First-principles data

amorphous In-Ga-Zn oxide (In:Ga:Zn = 4:1:1), O atom (bonded to 3 In and 1 Ga at 1.98 to 2.29 Å), defect-free, quenched sample 4 by r²SCAN with semicore states (remark: such values missed their lab check; a learned potential made the glass) → NQCC C_Q for ¹⁷O -1.69 MHz
amorphous InGaZnO4 (cooled at 270 K/ps), O atom (bonded to 3 In and 1 Zn; 2.96 Å from the defect) at an O vacancy holding one H (charge +1; as H on metal; the missing O was bonded to 1 In, 1 Ga and 1 Zn; nearest metals Ga at 1.8 Å, Zn at 1.9 Å, In at 2.2 Å, Zn at 3.2 Å and Ga at 3.2 Å) by HSE06 on r²SCAN geometries (remark: such values missed their lab check; a learned potential made the glass) → NQCC C_Q for ¹⁷O 1.88 MHz